Calculated properties

crystal; symmetry; case; method; electronic density of states near the Fermi level (within about 0.4 eV) [states/eV per atom]
Al₆ZnPd; Pmmm; gold incorporated on the palladium sublattice (AuPd), 25% Au; WC; 0.338
ordered AgTaS₁.₅Te₁.₅; Amm2; zinc incorporated on the silver sublattice (ZnAg), 1 in 6; r²SCAN; 0.172
BiCuOTe; P4/nmm; neutral missing oxygen atom (VO), 32-atom cell; PW91; 0.147
ZnNi₄Zr; F4̄3m; titanium incorporated on the zirconium sublattice (TiZr), 1 in 4; PBEsol; 0.715
ε-InAu₃; -; tin incorporated on the indium sublattice (SnIn), 12.5% Sn; MS2; 0.293
Sn2S3Te; P3m1; neutral S vacancy (site 3 of 3), 24-atom cell; rev-vdW-DF2; 0.274
ZrHfCN; R3m; -; vdW-DF-cx; 0.235
TaZrTi₂Ge₄Si₄; C222; -; WC+SOC; 0.297
Hf₄C₃N; Pm3̄m; boron incorporated on the carbon sublattice (BC), 1 in 12; LDA; 0.190
ordered TaS₀.₅Se₁.₅; P3m1; bromine incorporated on the selenium sublattice (BrSe) (site 3 of 3), 1 in 12; PBE+D3(BJ); 0.543
Ta₂Se; P4/nmm; tellurium incorporated on the selenium sublattice (TeSe), 1 in 8; PBE+D3(BJ); 0.542
ZrOs2; P63/mmc; -; LDA; 0.908
Zr₂HfC₃; Immm; -; LDA; 0.160
Ta₂BP; R3̄m; neutral missing tantalum atom (VTa), 28-atom cell; PBEsol; 0.385
InAgAu₃; P3m1; cadmium incorporated on the indium sublattice (CdIn), 1 in 6; LAK; 0.341
fluorite-type CoSi₂; Fm3̄m; neutral cobalt self-interstitial (Coᵢ), 24-atom cell; AM05; 0.347